DFT results

Fe12Sc in Immm, orthorhombic, neutral iron vacancy (VFe) (site 2 of 3), 26-atom supercell
functional: DFT (PBEsol)
remark: doubtful: it relaxed to a cell whose proportions differ from the given one's by over 8%
mean density of states in a window of roughly ±0.4 eV centred on EF: 1.226 states/eV per atom
degree of spin polarisation around EF: 8.10 %
total magnetization of the cell: 41.8 μ_B
largest single-site spin moment (m_max): 2.959 μ_B

ordered YNi2Ge1.5Si0.5 in P-4m2, tetragonal, neutral germanium-on-nickel antisite (GeNi) (site 1 of 3), 30-atom supercell
functional: r2SCAN meta-GGA
mean density of states in a window of roughly ±0.4 eV centred on EF: 0.419 states/eV per atom

MnFe5CoNi in Immm, neutral Ni vacancy, 32-atom cell
functional: DFT (PBEsol)
mean density of states in a window of roughly ±0.4 eV centred on EF: 1.149 states/eV per atom
degree of spin polarisation around EF: 5.58 %
total magnetization of the cell: 63.62 μ_B
largest single-site spin moment (m_max): 2.510 μ_B

AlZr3C2 MAX phase, ruthenium incorporated on the aluminum sublattice (RuAl), 1 in every 6 substituted
functional: r2SCAN meta-GGA
mean density of states in a window of roughly ±0.4 eV centred on EF: 0.338 states/eV per atom

Ag5SrSe4 in Immm, orthorhombic
functional: vdW-DF3-opt2
mean density of states in a window of roughly ±0.4 eV centred on EF: 0.401 states/eV per atom

InTi4SbN2 in P-6m2, hexagonal
functional: r2SCAN meta-GGA
mean density of states in a window of roughly ±0.4 eV centred on EF: 0.576 states/eV per atom

IrYSi3 in I4mm, tetragonal, germanium incorporated on the silicon sublattice (GeSi) (5-fold site), 1 in every 15 substituted
functional: HSE06 hybrid DFT
mean density of states in a window of roughly ±0.4 eV centred on EF: 0.226 states/eV per atom

A15 Nb3Te, lithium incorporated on the niobium sublattice (LiNb), Li doping level: 8.33%
functional: HSE06 hybrid DFT
mean density of states in a window of roughly ±0.4 eV centred on EF: 0.445 states/eV per atom

lanthanum aluminum germanide (LaAlGe) in P6_3/mmc, hexagonal, hafnium incorporated on the lanthanum sublattice (HfLa) (site 1 of 2), 1 in every 12 substituted
functional: r2SCAN meta-GGA
mean density of states in a window of roughly ±0.4 eV centred on EF: 0.385 states/eV per atom

GaIn2Mg6 in P-62m, hexagonal, neutral carbon at an interstitial site (C(i)), 27-atom supercell
functional: DFT-LDA
remark: doubtful
mean density of states in a window of roughly ±0.4 eV centred on EF: 0.364 states/eV per atom

CuNi2Co in I-4m2, tetragonal, neutral copper-on-nickel antisite (CuNi) (site 1 of 2), 36-atom supercell
functional: DFT (PBEsol)
mean density of states in a window of roughly ±0.4 eV centred on EF: 1.174 states/eV per atom
degree of spin polarisation around EF: -65.17 %
total magnetization of the cell: 24.33 μ_B
largest single-site spin moment (m_max): 1.706 μ_B

LaZrGe in I4/mmm
functional: MS0
mean density of states in a window of roughly ±0.4 eV centred on EF: 1.199 states/eV per atom

Ru3Mn3V2 in R3m, rhombohedral
functional: DFT-LDA
remark: doubtful
mean density of states in a window of roughly ±0.4 eV centred on EF: 0.932 states/eV per atom
degree of spin polarisation around EF: 47.90 %
largest single-site spin moment (m_max): 3.221 μ_B

Al5Ag3 in P1, triclinic, neutral aluminum vacancy (VAl) (site 5 of 5), 32-atom supercell
functional: HSE12s
mean density of states in a window of roughly ±0.4 eV centred on EF: 0.295 states/eV per atom

Ni5Pt2Co2 in C2/m, monoclinic
functional: rMS-RPBEl
mean density of states in a window of roughly ±0.4 eV centred on EF: 1.001 states/eV per atom
degree of spin polarisation around EF: -62.99 %
largest single-site spin moment (m_max): 1.975 μ_B

Ga3AuV12 in Pmmm, orthorhombic, neutral gallium vacancy (Vac(Ga)) (site 2 of 2), 32-atom supercell
functional: AM05
mean density of states in a window of roughly ±0.4 eV centred on EF: 1.318 states/eV per atom